Computed values

ZrNI (space group P4/nmm) was studied in MACE-MPA-0+D3(BJ) (machine-learned potential), where its ΔEf equals -1.51 eV atom⁻¹.